Q: What does DD-r²SCANH with spin-orbit coupling give for MgSnI4 (C2/m, monoclinic)?
A: The calculated bandgap energy is 3.02 eV.